We ran PBEsol on orthorhombic ordered Ba₀.₅Ca₀.₅ZrO₃ (space group Imm2, no. 44) (+1.5% shear strain between [001] and [010]) and found that its energy relative to the unstrained cell is 0.802 meV/atom and its shear stress is 1.236 GPa.
We ran PBE on cubic Sr₂WReO₆ (space group Fm3̄m, no. 225) (remark: doubtful: it includes the strain energy of another functional's geometry) and found that its formation energy is -2.19 eV/atom.
When Ge3Si3N8 (space group C2) (+1% biaxial strain in the (010) plane) is calculated with PBE, the calculated band gap is 2.64 eV.
When monoclinic ordered Hf₀.₅Ti₀.₅Si₂ (space group C2/m, no. 12) is calculated with LAK (remark: doubtful: it includes the strain energy of another functional's geometry), the formation energy is -0.40 eV/atom.
We ran MACE-MPA-0 (machine-learned potential) on TaNb3C4 (space group Pmmm) (remark: without LO-TO splitting) and found that its highest zone-center phonon frequency is 639 cm-1.
When orthorhombic ordered W₀.₅Mo₀.₅ (space group Cmmm, no. 65) (+0.75% biaxial strain in the (010) plane) is calculated with EAM (force field), the lowest optical phonon at the zone centre (negative if imaginary) is 145.0 cm⁻¹.
We ran HSE06@PBE on rhombohedral Li₈PtO₆ (space group R3̄, no. 148) and found that its calculated band gap is 3.97 eV.
When RuWO5 (space group Amm2) is calculated with SevenNet-l3i5 (machine-learned potential) (remark: without LO-TO splitting), the highest zone-center phonon frequency is 838 cm-1.